CoH(tmeda)Cl adsorbed on Co(0001), tmeda: tetramethylethylenediamine
functional: rev-vdW-DF2
remark: some starts fell apart, so it may be short-lived
shortest Co-Co bond length at the adsorbate/surface interface: 2.31 angstrom
closest Cl(ads)–Co(surf) contact: 2.38 angstrom
closest H(ads)–Co(surf) contact: 1.75 angstrom
maximum Co–N bond distance in the adsorbate: 2.28 angstrom
carbon–nitrogen bond length in the adsorbate: 1.48 angstrom
C–C bond length in the adsorbate: 1.51 angstrom